First-principles data

Task: estimate the DFT (r2SCAN) result for a manganese substitutional on cobalt in Co₂HfSi₂ (I4/mmm, #139) (1 out of 10).
Answer: DOS within ~0.4 eV of EF 0.502 states/eV per atom

Q: What does DFT (r2SCAN) give for TaRuPt2 (P4/mmm)?
A: The DOS within ~0.4 eV of EF is 0.511 states/eV per atom.

Q: What does DFT (PBEsol) give for AgMnSe₂ (R3m, #160) (remark: not the ground state)?
A: The lattice parameter a is 3.688 Å and the unit-cell parameter c is 20.83 Å.

Q: What does HSE12s give for a (010)-oriented Zr₂Ru₃PdSi₃ surface (Amm2, #38) (16.3-Å-thick slab)?
A: The WF is 3.73 eV.

Task: estimate the DFT (PBEsol) result for a (11-20)-oriented BiInF₆ surface (R-3, #148) (11.7-Å-thick slab).
Answer: CBM depth below vacuum 4.44 eV

Task: estimate the hybrid DFT (HSE06) result for a neutral vacant rhodium site (12-fold site) in SrRh₆GeAs₃ (P-6m2, #187) (supercell size: 33 atoms).
Answer: DOS within ~0.4 eV of EF 0.344 states/eV per atom

Q: What does BEEF-vdW give for TaNb3Ir2Al6 (P3m1)?
A: The mean atomic volume is 15.6 Å³ per atom.

Q: What does SevenNet-0 (machine-learned potential) give for a neutral Sc-on-Mg antisite in Mg2Y3Sc (P4/mmm) (54-atom cell, from the pure elements)?
A: The formation energy is 0.37 eV.

Q: What does r²SCAN+SOC give for Pt₂AgGa₂ (P4/mbm, #127)?
A: The mean atomic volume is 15.7 Å³ per atom.

Q: What does DFT (LDA) give for an antimony substitutional on tin in BaPtGaSn₂ (I4mm, #107) (dopant: Sb, 25%)?
A: The DOS within ~0.4 eV of EF is 0.332 states/eV per atom.

Task: estimate the MACE-MPA-0+D3(BJ) (machine-learned potential) result for InGa₃TeSe₃ (Cm, #8).
Answer: mean atomic volume 26.9 Å³ per atom

Q: What does rev-vdW-DF2 give for a sheet of InGa2Te3 (C2/m) (1 layer)?
A: The CBM depth below vacuum is 3.96 eV.